Simulation summary

formula  space group  system  functional  result  experimental value
YSi2TaO8  I-4m2  neutral Ta-on-Si antisite (site 2 of 2), 36-atom cell, from the pure elements  DFT-r2SCAN  defect formation enthalpy ΔHf 2.74 eV  -
Y2O3  R-3c  (0001) surface, 10.1 Å film  DFT-PBE  theoretical direct band gap 2.449 eV  bulk Y2O3 (cubic, Ia-3): band gap 5.6 eV